Simulation summary

Compound  Symmetry  System  Method  Result
ZnCuBa2O4  P4/mmm, No. 123  boron-for-zinc substitution, 1 in 4  DFT (PBEsol)  energy of substitution -2.17 eV
magnesium metasilicate post-perovskite  -  boron-for-silicon substitution, 1 in 12  r2SCAN meta-GGA  total spin moment m_s of the cell 1 μB; maximum site-projected spin moment 0.505 μB